Task: estimate the ωB97M-V//PBE0-D3(BJ) result for the gas-phase reaction In(iPr-amd) + H2O → In(OH) + HiPr-amd (iPr-amd: N,N'-diisopropylacetamidinato) (remark: not checked against measurements).
Answer: Gibbs free energy of reaction at 298 K and 1 bar 7 kJ mol⁻¹, Gibbs free energy of reaction at 500 K and 1 bar 0.0 kJ mol⁻¹ and Gibbs free energy of reaction at 700 K and 1 bar -8 kJ mol⁻¹

Task: estimate the r2SCAN on HSE06 geometries result for a complex of Si at the B position and C at the B position in hexagonal boron nitride (at the measured lattice, charge +1, spin 1/2, about C1 symmetry).
Answer: spin population summed over all B atoms 0.08 electrons, spin population summed over all C atoms 0.04 electrons, spin population summed over all N atoms 0.31 electrons and spin population summed over all Si atoms 0.57 electrons